Computed values

## F₆Fr₂Np [No. 164]
r²SCAN+U results
Bader volume averaged over Fr sites: 38.9 Å3
Bader volume averaged over Np sites: 16.7 Å3
Bader volume averaged over F sites: 17.3 Å3